First-principles data

We ran rev-vdW-DF2 on surface decomposition of CH3CH(CH2)CH3* to CH3C(CH2)CH3* + H* on the Al termination of Ni2Al3(10-11) (remark: this method missed its lab check; the barrier may be too low, as DFT didn't follow the whole path) and found that its Ea from the adsorbed reactant is 0.89 eV.

We ran optB88-vdW//rev-vdW-DF2 on the reaction SiH3CH3* → CH3* + SiH3* on Ru/Si-terminated CsCl-type RuSi(110) precovered with 3.1 PF3 per nm² (0.97 nm² cell) (remark: the same calculation in rev-vdW-DF2 missed its lab check on clean surfaces' barriers; it may split as it lands; the surface itself rearranges) and found that its Ea from the adsorbed reactant is 1.18 eV.

When the elementary step CH3NCH2* → CH3NCH* + H* on D0₂₃-type ZrAl3(110) with Al termination is calculated with RPBE//rev-vdW-DF2, the Ea from the adsorbed reactant is 0.76 eV and the transition-state energy referenced to the vapor-phase reactant is 0.10 eV.

We ran r2SCAN+rVV10//rev-vdW-DF2 on the CH3CH2I* → CH3CHI* + H* step on the (0001) facet of Ru precovered with 1.3 DMPD per nm² (1.59 nm² cell, dmpd: 2,4-dimethylpentadienyl) (remark: the same calculation in rev-vdW-DF2 missed its lab check on clean surfaces' barriers; only an estimate, as no saddle converged; further bonds break past the saddle) and found that its Ea from the adsorbed reactant is 0.89 eV and its reverse reaction barrier with respect to separately adsorbed products is 0.94 eV.